Calculations on NiCoPtAl3(110) (space group P4mm, tetragonal) (6.1 Å film) with PET-OMat-S (machine-learned potential) yield a specific surface energy of 1.6 J m⁻². With WC, we obtain for the (100) surface of CaCoNiAs2 (space group I-4m2) (6.0 Å film) (remark: doubtful: it includes the strain energy of another functional's geometry) a specific surface energy of 1.4 J m⁻². With LDA, we obtain for the (110) surface plane of LaO (lanthanum monoxide) (space group Fm-3m, cubic) (10.8 Å film) (remark: doubtful: it includes the strain energy of another functional's geometry) a specific surface energy of 1.6 J m⁻². Calculations on ZrTiSi2(100) (space group Pmn2_1, orthorhombic) (5.6 Å film) with LDA (remark: doubtful: it includes the strain energy of another functional's geometry) yield a specific surface energy of 2.2 J m⁻². Calculations on ScIrSi3(100) (space group I4mm, tetragonal) (4.1 Å film) with MACE-MPA-0 (machine-learned potential) yield a specific surface energy of 1.1 J m⁻². Calculations on the (11-20) surface plane of AgGaO2 (silver gallium oxide) (space group P3m1, trigonal) (7.8 Å film) with GGA-PBEsol yield a specific surface energy of -0.1 J m⁻². Calculations on MgCdZn2S4(11-20) (space group P3m1, trigonal) (5.9 Å film) with GGA-PBEsol yield a specific surface energy of 0.5 J m⁻². With r²SCAN, we obtain for YPtGa(10-10) (space group P-62m, hexagonal) (12.6 Å film) a specific surface energy of 1.6 J m⁻². With LDA, we obtain for zinc blende ZnS(110) (9.5 Å film) (remark: doubtful: it includes the strain energy of another functional's geometry) a specific surface energy of 0.7 J m⁻². With GGA-PBEsol, we obtain for B3AlP2As2(010) (space group Cm, monoclinic) (5.1 Å film) a specific surface energy of 1.1 J m⁻². With GGA-PBEsol, we obtain for the (110) surface of Ti2GeSi3 (space group C2221) (11.9 Å film) a specific surface energy of 1.9 J m⁻². With RPBE, we obtain for the (110) surface of MnAu2Al (space group Fm-3m) (6.8 Å film) (remark: doubtful: it includes the strain energy of another functional's geometry) a specific surface energy of 0.8 J m⁻². Calculations on the (111) surface of Fe (space group Fm-3m) (5.9 Å film) with MEAM (force field) yield a specific surface energy of 2.1 J m⁻². In the lab, Fe (phase not stated) shows a mean surface energy of 2.08 J/m² (at melting point). With optB86b-vdW, we obtain for SrPd2As2(100) (space group P4/nmm, tetragonal) (9.0 Å film) (remark: doubtful: it includes the strain energy of another functional's geometry) a specific surface energy of 1.0 J m⁻². Calculations on AgCuSn(001) (space group I4/mmm, tetragonal) (6.6 Å film) with PET-OMAD-S (machine-learned potential) yield a specific surface energy of 0.7 J m⁻². With RPBE, we obtain for rhombohedral indium sesquioxide(0001) (4.9 Å film) (remark: doubtful: it includes the strain energy of another functional's geometry) a specific surface energy of 1.1 J m⁻². Calculations on B1 cadmium(II) oxide(001) (4.7 Å film) with RPBE yield a specific surface energy of 0.5 J m⁻². When CdO (Fm-3m) is measured, the mean surface energy is 0.5 J/m² (rough surface enthalpy from heat of dissolution of powder, heat of solution calorimetry). Calculations on SnSiO4(100) (space group P-42_1m, tetragonal) (4.5 Å film) with GGA-PBE yield a specific surface energy of 0.3 J m⁻². With r²SCAN, we obtain for the (110) surface plane of AlN (aluminum nitride) (space group F-43m, cubic) (13.8 Å film) (remark: doubtful: it includes the strain energy of another functional's geometry) a specific surface energy of 2.6 J m⁻². Calculations on Na4TlCl4Br(11-20) (space group R-3m, rhombohedral) (4.1 Å film) with GGA-PBE (remark: doubtful: it includes the strain energy of another functional's geometry) yield a specific surface energy of 0.2 J m⁻². Calculations on the (11-20) surface of Pb2SSe (space group R-3m) (6.5 Å film) with LAK (remark: doubtful: it includes the strain energy of another functional's geometry) yield a specific surface energy of 0.6 J m⁻². With PET-MAD-S 1.6 (machine-learned potential), we obtain for AuAlGa(110) (space group F-43m, cubic) (10.6 Å film) a specific surface energy of 1.1 J m⁻². With optB88-vdW, we obtain for the (100) surface of RhCo (space group Pmmn) (9.1 Å film) (remark: doubtful: it includes the strain energy of another functional's geometry) a specific surface energy of 2.8 J m⁻². Calculations on NaCl-type scandium monocarbide(001) (13.9 Å film) with r²SCAN yield a specific surface energy of 1.4 J m⁻². With PET-OMat-S (machine-learned potential), we obtain for the (10-10) surface of MgS (space group P63mc) (6.9 Å film) a specific surface energy of 0.6 J m⁻². With WC, we obtain for Hf2TiC3(010) (space group Immm, orthorhombic) (6.8 Å film) (remark: doubtful: it includes the strain energy of another functional's geometry) a specific surface energy of 2.0 J m⁻². Calculations on the (001) surface of MoCr2Ge6 (space group C222) (20.0 Å film) with GGA-PBE (remark: doubtful) yield a specific surface energy of 1.1 J m⁻². Calculations on TiNbCN(110) (space group P4/mmm, tetragonal) (8.8 Å film) with PET-MAD-S 1.6 (machine-learned potential) yield a specific surface energy of 1.3 J m⁻². Calculations on the (11-20) surface of NiAs-type CrSb (space group P63/mmc) (8.0 Å film) with LDA (remark: doubtful: it includes the strain energy of another functional's geometry) yield a specific surface energy of 1.3 J m⁻². With LAK, we obtain for Na2LiF3(10-10) (space group P-3m1, trigonal) (11.0 Å film) (remark: doubtful: it includes the strain energy of another functional's geometry) a specific surface energy of 0.9 J m⁻². With GGA-PBE, we obtain for TaMnIrAl(110) (space group F-43m, cubic) (8.5 Å film) (remark: doubtful: it includes the strain energy of another functional's geometry) a specific surface energy of 2.5 J m⁻². Calculations on La3Mg(111) (space group Pm-3m, cubic) (14.5 Å film) with MACE-MPA-0 (machine-learned potential) yield a specific surface energy of 0.6 J m⁻².